Simulation summary

| Crystal | Space group | Theory | Formation energy [eV atom⁻¹] |
|---|---|---|---|
| LaAuSe2 | #205 | r²SCAN+rVV10 | -1.44 |
| MnNi2P2 | #69 | r²SCAN+rVV10 | -0.47 |
| BaCdHf2Se6 | #162 | r²SCAN+rVV10 | -1.51 |
| CrSbS | P213 | r²SCAN | -0.48 |
| Rb2MgF4 | #227 | r²SCAN | -3.20 |
| FeCo3 | #123 | r²SCAN | -0.10 |
| Sc2Ni2Sb | #127 | r²SCAN | -0.63 |
| CsAgMnO3 | #11 | r²SCAN+U | -1.45 |